## monoclinic MnRhBi3 (space group No. 12)
PBEsol results
near-Fermi-level density of states (DOS, window half-width ≈ 0.4 eV): 0.567 states/eV per atom
spin polarization near the Fermi level: -10.50 %
largest on-site spin moment: 3.944 μB

## La2TiIr4Ge3 (space group P-4m2), neutral Ir vacancy (site 2 of 3), 30-atom cell, from the pure elements
HSE06 results
remark: doubtful: it includes the strain energy of another functional's geometry
defect formation enthalpy ΔHf: 2.26 eV

## rhombohedral Ti4MoC5 (space group No. 166), boron-on-carbon substitution (site 1 of 3), 1 of 20 replaced
BEEF-vdW results
near-Fermi-level density of states (DOS, window half-width ≈ 0.4 eV): 0.280 states/eV per atom

## TaNb2Al (space group P4/mmm), (110) surface, 9.5 Å film
PBEsol results
theoretical band-gap energy: 0.00 eV

## Tl2GeF6 (space group Fm-3m), (110) surface, 6.0 Å film
r²SCAN results
electron affinity (EA): 2.66 eV

## tetragonal MgMnP (100) (space group No. 129), thickness t = 5.6 Å
PBEsol+DMFT results
theoretical band-gap energy: 0.00 eV

## anti-bixbyite trimagnesium dinitride, platinum-on-magnesium substitution, 1 of 24 replaced
rev-vdW-DF2 results
remark: doubtful: it includes the strain energy of another functional's geometry
substitution energy: 3.60 eV

## La3IrNi2Sn3 (space group P-62m), (10-10) surface, 6.4 Å film
HSE06 results
theoretical band-gap energy: 0.00 eV

## orthorhombic ordered YCu2Al1.5Ga0.5 (space group No. 38)
PBEsol results
formation energy per atom: -0.39 eV/atom

## monoclinic MgCd2STe2 (space group No. 8), vanadium-on-cadmium substitution (site 3 of 4), 1 of 12 replaced
DD-RSH-CAM results
theoretical largest energy gap near the Fermi level: 1.978 eV
theoretical E_gap (HOMO-LUMO): 1.978 eV
M_tot per cell: 3 μB
largest on-site spin moment: 2.683 μB

## rhombohedral CoPtNiAl (11-20) (space group No. 160), thickness t = 8.1 Å
HSE06 results
theoretical band-gap energy: 0.00 eV

## monoclinic RhNi3Ge4 (space group No. 6), neutral rhodium monovacancy, 32-atom simulation cell
vdW-DF2 results
near-Fermi-level density of states (DOS, window half-width ≈ 0.4 eV): 0.346 states/eV per atom